- the gas-phase dissociation BEt2Cl⁺ → BEt2⁺ + Cl: ωB97M-V//ωB97X-D3(BJ) (remark: not checked against measurements) dissociation energy at 0 K 1.52 eV
- near-interface Sn_Ga plus H in an a-SiO2/a-InGaZnO4 stack, 0.2 Å into the a-InGaZnO4 from interface 1: DFT-HSE06 (remark: one site in one model) net spin moment (charge state +2) 0.00 μB
- tetragonal LaSi2 (lanthanum disilicide) (space group I4_1/amd), La excess of 0.2 at.%: r2SCAN + dilute-defect thermodynamics (remark: this method missed its lab check on diffusion in compounds) effective activation energy at 300 °C of diffusion by the Si vacancy, formation plus migration (along c) 0.66 eV, effective activation energy at 300 °C of diffusion by the La antisite-vacancy pair, formation plus migration (along c) 4.17 eV
- hydroxylated anatase TiO2(001) surface with a terminal OH density of 4.7 nm⁻², reaction O-H* + (O)2Ti(OiPr)2* → (O)3Ti(OiPr)* + iPrOH (later ligand exchange; following O-H* + Ti(OiPr)4 → O-Ti(OiPr)3* + iPrOH and then O-H* + O-Ti(OiPr)3* → (O)2Ti(OiPr)2* + iPrOH; the grafted Ti is bonded to two O of the surface), periodic surface cell, 1.28 nm²: RPBE//r2SCAN+rVV10 (remark: r2SCAN+rVV10 missed its lab check on barriers; may be largely strain) activation barrier 0.70 eV, reverse barrier (from the adsorbed products) 0.01 eV, overall barrier (largest rise from any state to a later one, desorption included) 0.81 eV
- SiO2 (amorphous, 4.1 surface OH per nm²), N atom (in a molecule with no bond to the surface; bonded to 2 C and Zr; one of 3 alike) of intact adsorbed ZrCp(NMe2)3, at a coverage of 0.69/nm²: HSE06 ΔSCF on r2SCAN+rVV10 geometries (remark: its lab check passed, but had no case like this; one small patch, and a learned potential made the glass; the surface is metastable, as it has a lower form; at best metastable, as a reacted form is lower) core-level N 1s binding energy (from the vacuum level of the adsorbate-free surface, calibrated to one measured line) 403.46 eV
- clean W(110), TaCl5 adsorbed on a full inhibitor layer of aniline (bound by aniline → C6H6N* + ½ H2; 2.0 per nm²), simulation cell cross-section 1.48 nm²: rev-vdW-DF2//r2SCAN+rVV10 (remark: not checked against measurements; the inhibitors move aside, over an unknown barrier) molecular adsorption energy (negative if bound) -2.37 eV
- the 180° domain wall on (10-10) in wurtzite CuI, the zigzag inversion boundary IDB*, at -3% biaxial strain across the polar axis: HSE06 on r2SCAN+rVV10 geometries (remark: not checked against measurements; sensitive to the k-mesh; a lower form on the path isn't counted) wall energy 81.5 mJ/m²
- elementary step CHC* + * → CH* + C* on Ru(0001): rev-vdW-DF2 (remark: this method missed its lab check) activation barrier from the adsorbed reactant 1.04 eV
- polar orthorhombic (Pca21) ZrO2 with Lu on 6.25% of the cation sites and Nb on 6.25% of the cation sites, stress-free, one quasi-random Zr28Lu2Nb2O64 cell, uniform polarization reversal through the tetragonal structure: DFT-PBEsol (remark: not checked against measurements) switching barrier 35.8 meV per formula unit, energy of the reversed state relative to the start, with the dopants left in place -2.2 meV per formula unit, spontaneous polarization (half the charge switched along c) 54.5 μC/cm²
- clean α-Al2O3(0001) surface, ordered monolayer of the phosphonic acid C11H25O3P (R-PO(OH)2 → RPO3H* + H*, R = undecyl, H* on a surface anion): r2SCAN+rVV10 on rev-vdW-DF2 geometries (remark: not checked against measurements; a small difference, which magnifies errors; at one density or more, protons moved, so the layer isn't quite the equation's product; at one density or more, includes a rearrangement of the surface) reaction energy per added molecule (on going from 2.56 to 3.41 per nm², negative if favourable) -2.3 eV, reaction energy per added molecule (on going from 3.41 to 5.11 per nm², negative if favourable) -4.5 eV
- clean (100) facet of the cubic polymorph of TaN (distorted structure), surface Ta atom (bonded to 5 N, and to In of the adsorbate; 0.6 Å below the adsorbate-free surface's top heavy atom) beside reacted InMe3 (split into CH3In (on Ta) and 2 × CH3 (on Ta)), at a coverage of 0.65/nm²: r2SCAN ΔSCF on r2SCAN+rVV10 geometries (remark: its lab check passed, but had no case like this; the thin slab distorts; the surface is metastable, as it has a lower form; the slab is probably too thin, so it may be 0.4 eV off; its calibration, in a metal, may not carry over; other products may be lower) core-level Ta 4f7/2 binding energy (from the Fermi level, calibrated to one measured line) 23.77 eV
- amorphous InGaZnO4 generated with a cooling rate of 270 K/ps, O atom (bonded to 2 In and 2 Zn; 3.73 Å from the defect) at an O vacancy holding two H (charge +2; as one H on metal and a hydroxyl; the missing O was bonded to 2 In and 1 Ga; nearest metals Ga at 1.8 Å, In at 2.4 Å, Zn at 2.9 Å, In at 3.0 Å and In at 3.7 Å): LAK on r2SCAN geometries (remark: such values missed their lab check; a learned potential made the glass) quadrupole coupling C_Q of ¹⁷O 4.88 MHz
- gaseous In(OSiH3)⁻, doublet, anion of: (siloxo)indium: ωB97X-D3(BJ) zero-point energy 0.761 eV, lowest harmonic wavenumber 54 cm-1, highest harmonic wavenumber 2152 cm-1
- gas-phase reaction SiCl3N(C(CH3)(NCH3))(CH3) → SiCl3NC(CH3)(NCH3) + CH3: rev-vdW-DF2//PBE0-D3(BJ) (remark: not checked against measurements) reaction enthalpy at 298 K 348.5 kJ/mol
- Pca2₁ ZrO2 with an uncompensated oxygen-vacancy concentration of 1.56% of the O sublattice, stress-free Zr32O63 supercell, uniform polarization switching through the Pbcm phase, oxygen passing through the cation planes: HSE06 on r2SCAN+rVV10 geometries theoretical band gap (at the transition state) 2.54 eV
- reaction [MoO2(OH)2(H2O)] + C7H6O3 ⇌ [MoO2(C7H5O3)(OH)(H2O)] + H2O in aqueous solution, ligand, in any protonation state: salicylate: ωB97M-V/SMD//B3LYP-D4 with 12 explicit outer waters (remark: not checked against measurements, and ωB97M-V/SMD's mean absolute error on binding constants is 1.8 log units) log10 of the equilibrium constant at 25 °C 6.2, standard Gibbs energy of reaction at 25 °C -35.3 kJ/mol
- the gas-phase dissociation MgH(tBu) → MgH + tBu: r2SCAN-D4//ωB97X-D3(BJ) (remark: not checked against measurements) bond dissociation energy at 0 K 1.67 eV
- dissociation of adsorbed SiN into adsorbed N and Si on Al-terminated RuAl(100): harmonic transition-state theory on optB88-vdW//rev-vdW-DF2 (remark: the same calculation in rev-vdW-DF2 missed its lab check on barriers) log10 of the forward rate constant in s⁻¹ (200 °C) -0.9, log10 of the forward rate constant in s⁻¹ (300 °C) 1.5, log10 of the forward rate constant in s⁻¹ (400 °C) 3.2, log10 of the backward rate constant in s⁻¹ (300 °C, per site at unit coverages) 3.4
- gas-phase reaction GaCl2(NEt2) → GaCl2(NHEt) + C2H4: ωB97M-V//PBE0-D3(BJ) (remark: not checked against measurements) activation enthalpy at 298 K (one step) 306.4 kJ/mol, Gibbs energy of activation at 298 K and 1 bar (one step) 305 kJ/mol, Gibbs energy of activation at 500 K and 1 bar (one step) 304 kJ/mol, Gibbs energy of activation at 700 K and 1 bar (one step) 302 kJ/mol
- aqueous Si–O bond cleavage by H2O, assisted by HF, in the low-k organosilicate model cluster Si(OSiH3)2(CH3)-OSiH3, microsolvated by 3 extra waters, 1 mol/L etchant, associative route, not the most favorable path found: ωB97M-V/C-PCM//B3LYP-D4 (remark: this method missed its lab check) Gibbs energy barrier at 25 °C (largest rise from the reactants or any minimum reached first) 112.7 kJ/mol
- *SiCl2F2 → *SiClF2 + *Cl on the Co/Si-terminated CoSi(100) facet: harmonic transition-state theory on rev-vdW-DF2 (remark: this method missed its lab check on barriers; DFT didn't follow the whole path) log10 of the backward rate constant in s⁻¹ (300 °C, per site at unit coverages) -0.2, log10 of the reaction probability per collision from the gas (300 °C) -2.8
- mono-H-terminated Si(100)-(2×1) (one H bonded to each dimer atom), etch step (*Ge)(*Si)(*SiH)SiH + HCl(g) → (*Ge)(*SiH)SiHCl + *SiH (HCl breaking the Si-Si back bond; Ge in place of one of the site's Si neighbours), 1.18 nm^2 surface supercell: transition-state theory on r2SCAN+rVV10 (remark: this method missed its lab check on barriers; a higher saddle may lie on the way; other bonds change too) log10 of the rate of crossing the barrier in s⁻¹ (from the gas at 1 Torr, per free site, 25 °C) -19.3, log10 of the rate of crossing the barrier in s⁻¹ (from the gas at 1 Torr, per free site, 250 °C) -9.6, log10 of the rate of crossing the barrier in s⁻¹ (from the gas at 1 Torr, per free site, 600 °C) -4.3, log10 of the rate constant of crossing the barrier in s⁻¹ (from the adsorbed state, 25 °C) -12.6, log10 of the rate constant of crossing the barrier in s⁻¹ (from the adsorbed state, 250 °C) -2.0
- zinc blende gallium phosphide (space group F-43m), Cu replacing Ga, lowest formation energy configuration for each q: DD-r2SCAN (remark: not checked against measurements) transition level above valence band (-1/-2) 0.87 eV, pressure coefficient of the transition level's height above the valence band (-1/-2) 1 meV/GPa, pressure coefficient of the transition level's depth below the conduction band (-1/-2) -19 meV/GPa
- cubic C (carbon) (space group Fd-3m), Nb at a substitutional site, lowest formation energy configuration for each q: DFT-r2SCAN relaxation volume (charge -1, Fermi level at the valence band top) 15.8 Å³, relaxation volume (charge -1, Fermi level at the conduction band bottom) 15.0 Å³, slope of the formation energy with tensile biaxial strain in the (001) plane (charge -1, Fermi level at the valence band top) -794 meV/%, slope of the formation energy with tensile strain under uniaxial stress along [110] (charge -1, Fermi level at the valence band top) -392 meV/%